Simulation summary

MgNiMnO4 (magnesium nickel manganese oxide) (P4_122, #91), element: O / r2SCAN+U / O vacancy formation energy E_vac at the surface: 2.93 eV